Computed values

compound  symmetry  method  free-carrier plasma frequency [eV]  v_F,rms [×10⁵ m/s]  ρ_0λ product [×10⁻¹⁶ Ω m²]  ω_p,min [eV]  largest principal plasma frequency [eV]  product of resistivity and electron mean free path along the most favourable axis [×10⁻¹⁶ Ω m²]
AuCa2Ge2  C2/m  DFT-r2SCAN  3.14  5.41  28.1  2.02  3.96  19.2